Computed values

monoclinic GeSi2 (space group #6), neutral V_Ge (site 2 of 4), Si-rich environment, 24 atoms per supercell by PBE -> formation energy 3.26 eV
trigonal ordered CdSe0.5Te0.5 (space group #156), neutral Se_Te, 36-atom host supercell, chemical potentials taken from the elemental phases by r2SCAN (remark: doubtful: it includes the strain energy of another functional's geometry) -> formation energy -0.33 eV
trigonal ordered Ge0.75Si0.25 (space group #156), neutral V_Ge (site 5 of 6), Ge-rich environment, 32 atoms per supercell by PET-MAD-S 1.6 (machine-learned potential) -> formation energy 2.85 eV
rhombohedral ScIn2AlO6 (space group #146), neutral Li_i, 40-atom host supercell, chemical potentials taken from the elemental phases by revPBE (remark: doubtful: it includes the strain energy of another functional's geometry) -> formation energy 0.57 eV